DFT results

- bare (0001)-oriented ruthenium surface, surface Ru atom (bonded to 9 Ru, and to Cl of the adsorbate; level with the adsorbate-free surface's top heavy atom; one of 3 alike) beside intact adsorbed SiHCl3, coverage 0.99 per nm²: r2SCAN ΔSCF on r2SCAN+rVV10 geometries (remark: its lab check passed, but had no case like this; at best metastable, as a reacted form is lower) binding energy of the Ru 3d5/2 photoemission line (zero at the Fermi level, calibrated using one measured line) 279.66 eV, XPS chemical shift of Ru 3d5/2 from the substrate component -0.33 eV, initial-state part of BE(Ru 3d5/2) − BE(substrate Ru 3d5/2) -0.27 eV, Ru 3d5/2 final-state shift vs. the substrate line -0.06 eV
- clean (110) surface of RuAl, surface Ru atom (bonded to 2 H, 6 Al and 4 Ru; 0.1 Å above the adsorbate-free surface's top heavy atom) beside reacted CoCp2 (split into C10H8Co (on Ru) and 2 × H (on Ru)), coverage 1.00 per nm²: RPBE ΔSCF on r2SCAN+rVV10 geometries (remark: its lab check passed, but had no case like this; its calibration, in a metal, may not carry over; other products may be lower) binding energy of the Ru 3d5/2 photoemission line (zero at the Fermi level, calibrated using one measured line) 278.88 eV